Computed values

[HISS] orthorhombic InSn (#59), (001) face, 20.1 Å film: calculated band gap = 0.00 eV; vs experiment: bulk InSn (phase not stated): band gap = 0 eV (a metal, no gap)
[vdW-DF3-opt2] HfTa2Zr3GaBi2 (Amm2): density of states within about 0.4 eV of the Fermi level = 0.687 states/eV per atom
[r2SCAN+rVV10] Ca2MgNi2 (P4/mbm), neutral Ni vacancy, 30-atom cell: density of states within about 0.4 eV of the Fermi level = 0.616 states/eV per atom
[DFT-r2SCAN] tetragonal Li₂CuAsS₄ (#121), Zn substituting for Li, 1 in 8: substitution energy = 1.41 eV
[vdW-DF2] InCrS₃, sheet: electron affinity = 5.18 eV
[DFT-HSE06] monoclinic Au₂Ag₇Ga₂ (#12), (010) face, 4.0 Å film: work function = 4.11 eV
[DFT-HSE06] monoclinic Hf₂Nb₂CN₃ (#10), neutral B at an interstitial site, 32-atom cell: density of states within about 0.4 eV of the Fermi level = 0.243 states/eV per atom
[DFT-r2SCAN] In3Au2Sb2P3 (Cm): density = 8.151 g/cm³, mean distance to the nearest neighbour = 2.687 Å, lattice constant a = 13.51 Å, lattice constant b = 3.848 Å, lattice constant c = 9.781 Å, β of the conventional cell = 120.5 °
[r2SCAN-L] Ti3MoGa2 (P4/mmm), (110) surface, 11.3 Å film (remark: doubtful: it includes the strain energy of another functional's geometry): surface energy = 1.82 J/m2
[PET-OMAD-S (machine-learned potential)] tetragonal AgCu₃ (#123), (110) face, 9.5 Å film: surface energy = 1.52 J/m2
[DFT-HSE06] rhombohedral Ga₇Te₁₀ (#155), C substituting for Ga (site 1 of 3), 1 in 14 (remark: doubtful): net spin moment of the cell = 0.500 μB, largest spin moment on one atom = 0.067 μB
[MACE-MPA-0 (machine-learned potential)] monoclinic La₈Pd₂Se₂S₃O (#12): shear modulus (Hill average) = 27.68 GPa, Young's modulus (Hill average) = 72.94 GPa, highest zone-centre vibration of the computed cell = 220.1 cm⁻¹, energy of mixing from La4PdSeS2 and La4PdSeO2 in the P2/m structure = 22.59 meV/atom, Poisson's ratio (Hill average) = 0.318, longitudinal speed of sound in a polycrystal = 4.018 km/s
[r2SCAN+rVV10] hexagonal MoTe₂ (#187), sheet, 1 layer: ionization energy = 5.07 eV; vs experiment: MoTe2 (P63/mmc): ionisation energy = 4.9 eV ((0001) face, photoemission)
[DFT-HSE06] tetragonal ScHfCu (#107), (110) face, 11.1 Å film: calculated band gap = 0.00 eV
[r2SCAN+SOC] orthorhombic VW₃N₄ (#25), neutral C at an interstitial site, 32-atom cell: density of states within about 0.4 eV of the Fermi level = 0.423 states/eV per atom
[DFT (LDA)] hexagonal Mg₃Y₃Zn₂Al (#189) (remark: doubtful: it includes the strain energy of another functional's geometry): energy of formation = -0.26 eV/atom
[DFT-HSE06] hexagonal Mg₄PtPdGe₂ (#187), (112̄0) face, 10.9 Å film (remark: doubtful): density of states within about 0.2 eV of the Fermi level = 0.170 states/eV per atom
[DFT-HSE06] tetragonal La₂Cu₂O₅ (#84): density of states within about 0.4 eV of the Fermi level = 0.261 states/eV per atom
[DFT-PBEsol] monoclinic Mg₅Ga₂ (#15), Al substituting for Ga, 1 in 8: substitution energy = 0.55 eV
[HSE12] rhombohedral TaS₂H (#160), sheet, 2 layers: calculated smallest direct gap = 3.441 eV
[PBEsol+DMFT] WC-type MoN, Sb substituting for Mo, 12.5% Sb: largest lasting moment of a d shell in the paramagnet = 0.235 μB, largest instantaneous moment of a d shell = 1.730 μB
[vdW-DF-C09] orthorhombic CoRuNi₂Si₂ (#31): calculated band gap = 0.00 eV
[DFT-r2SCAN] monoclinic Co₂Cu₂Ni (#12): mean distance from Co to its 12 nearest neighbours = 2.497 Å, mean distance from Cu to its 12 nearest neighbours = 2.506 Å
[DFT-HSE06] Mg4Y3Cu2 (C2/m), (100) surface, 7.7 Å film (remark: doubtful: it includes the strain energy of another functional's geometry): surface energy = 0.94 J/m2